{"compound": "F/NH-terminated β-Si3N4(0001) (6.0 F/nm², 6.0 NH/nm²) after adsorption of 4.0 HF/nm²", "system": "lateral cell area of 1.50 nm²", "method": "r2SCAN+rVV10", "remark": "a rebuilt layer, which a real surface needn't reach; from a provisional projection", "H-N ICOHP (avg.), added H attached to 1 N [eV]": -8.96, "ICOBI-derived mean bond order of H–N bonds formed by added H having 1 N in the first coordination shell": 0.84}
{"compound": "initially bare AlN(10-10), after adsorbing 4.3 HCl per nm²", "system": "0.93 nm² cell", "method": "r2SCAN+rVV10", "remark": "from a provisional projection", "H-N ICOHP (avg.), added H attached to 1 N [eV]": -8.53, "ICOBI-derived mean bond order of H–N bonds formed by added H having 1 N in the first coordination shell": 0.82}